Computed values

| formula | space group | system | method | remark | specific surface energy [J m-2] |
|---|---|---|---|---|---|
| (101)-oriented tetragonal dimanganese boride surface | I4/mcm, tetragonal | t<sub>film</sub> = 4.8 Å | r2SCAN meta-GGA | doubtful: it includes the strain energy of another functional's geometry | 3.73 |
| CuPt-ordered In2PAs | R3m | (11-20) surface, 8.4 Å film | r2SCAN meta-GGA | - | 0.62 |
| Co3Pd | Imm2 | (100) surface, 3.9 Å film | DFT (PBE) | doubtful: it includes the strain energy of another functional's geometry | 2.40 |
| (11-20)-oriented rhombohedral ordered Cd<sub>0.5</sub>Zn<sub>0.5</sub>Se<sub>0.5</sub>Te<sub>0.5</sub> surface | R3m, rhombohedral | t<sub>film</sub> = 6.6 Å | Stillinger-Weber (force field) | - | 0.75 |